First-principles data

Compound & Symmetry & System & Theory & Result \\
\hline
rhombohedral In$_{6}$PAs$_{5}$ & R3 & - & r2SCAN & formation energy per atom -0.38 eV/atom \\
MoCr3B4 & Pm & - & PBEsol & formation energy per atom -0.51 eV/atom \\
tetragonal ordered KBr$_{0.5}$I$_{0.5}$ & P4/mmm & - & PET-OMat-S (machine-learned potential) & lowest zone-center optical phonon frequency (negative if imaginary) 34.01 cm-1 \\
tetragonal ordered Sn$_{0.125}$Ge$_{0.125}$Si$_{0.75}$ & I$\bar{4}$ & (100) plane strained biaxially by +1.2% & PBEsol & calculated energy band gap 0.29 eV \\
Hf4Ni3Au & Pm & - & SevenNet-l3i5 (machine-learned potential) & volume 17.3 Å³ per atom \\
monoclinic In$_{3}$SiCP$_{2}$N & Pm & - & MACE-MPA-0 (machine-learned potential) & formation energy per atom 0.11 eV/atom \\
orthorhombic MgZn$_{2}$S$_{3}$ & C222 & - & PBEsol & relative energy vs. I$\bar{4}$m2 ordering 0.907 meV/atom \\
monoclinic C$_{6}$N$_{4}$ & P2$_{1}$/c & P = 6 GPa & r2SCAN+D3(BJ) & volume 11.7 Å³ per atom \\